Within r²SCAN, the (100) surface of SrPd4Si2 in P42/mnm is found to have an electron work function of 2.60 eV.
The (113) surface of YZrRu2 in P4/mmm was studied in r2SCAN+rVV10, where its electron work function equals 3.47 eV.
Within r²SCAN, a Fe5Sn(11-20) slab in P-3m1 is found to have an electron work function of 4.60 eV.
an In2NiY(130) slab in Cmcm (non-spin-polarized) was studied in r²SCAN, where its electron work function equals 3.78 eV.
an α-Si3Ta5(102) slab in I4/mcm was studied in r²SCAN, where its electron work function equals 4.29 eV.
Within r²SCAN, an ErFe2Si2(116) slab in I4/mmm is found to have an electron work function of 4.09 eV.
The (10-11) surface of Zr5SnSb3 in P63/mcm was studied in r²SCAN, where its electron work function equals 3.79 eV.
The (101) surface of ScIrAl5 in P4/mmm was studied in r²SCAN, where its electron work function equals 3.81 eV.
a STa(0001) slab in P-6m2 was studied in r2SCAN+rVV10, where its electron work function equals 5.21 eV.
a SiW2(010) slab in Fddd was studied in PBEsol, where its electron work function equals 4.37 eV.
The (101) surface of Eu4In2N in I41/amd was studied in r²SCAN, where its electron work function equals 2.54 eV.
Within r2SCAN+rVV10, a NiSnTm(210) slab in Pnma (non-spin-polarized) is found to have an electron work function of 3.82 eV.
The (310) surface of La2MgNi2 in P4/mbm (no spin) was studied in r²SCAN, where its electron work function equals 3.01 eV.
Within r²SCAN, the (110) surface of Co5Al3 in Cmmm is found to have an electron work function of 4.51 eV.
Within r²SCAN, a BePt2Ta(001) slab in P4/mmm is found to have an electron work function of 4.61 eV.
a GaNSc3(110) slab in Pm-3m was studied in r²SCAN, where its electron work function equals 2.69 eV.
a CoHf3(021) slab in Cmcm (non-spin-polarized) was studied in PBEsol, where its electron work function equals 3.34 eV.
Within r2SCAN+rVV10, an O8VW2(001) slab in C2/m is found to have an electron work function of 7.33 eV.
Within r²SCAN, a N6W5(10-12) slab in P63/mcm is found to have an electron work function of 4.00 eV.
Within r²SCAN, a GePrSi(103) slab in Imma is found to have an electron work function of 4.16 eV.
an Al4Fe5Ga(111) slab in P4/mmm was studied in r²SCAN, where its electron work function equals 4.51 eV.
Within PBEsol, a CoSc2Si2(001) slab in C2/m (non-spin-polarized) is found to have an electron work function of 3.44 eV.
The (100) surface of MnPd7Ge2 in I4/mmm was studied in r²SCAN, where its electron work function equals 4.63 eV.
an Al6Fe(101) slab in Cmcm (non-spin-polarized) was studied in r²SCAN, where its electron work function equals 4.25 eV.
Within r²SCAN, the (01-18) surface of La4Sb3S in R-3m is found to have an electron work function of 3.28 eV.
The (001) surface of Nb5S2 in I4/mmm was studied in r2SCAN+rVV10, where its electron work function equals 4.22 eV.
Within r2SCAN+rVV10, an Au2Bi4Sr(110) slab in P42/mnm is found to have an electron work function of 4.24 eV.
The (10-10) surface of Zr2Ni3Si in P63/mmc (no spin) was studied in r²SCAN, where its electron work function equals 3.67 eV.
a HoIn6Ni4(100) slab in I-42m (non-spin-polarized) was studied in r²SCAN, where its electron work function equals 4.08 eV.
Within r2SCAN+rVV10, a Co2Ga2Ge(02-21) slab in P-3m1 (non-spin-polarized) is found to have an electron work function of 4.68 eV.
Within r²SCAN, a Co2Ga4Mn(11-20) slab in R-3m is found to have an electron work function of 4.67 eV.
Within r²SCAN, a SeZr5(001) slab in C2/m is found to have an electron work function of 3.82 eV.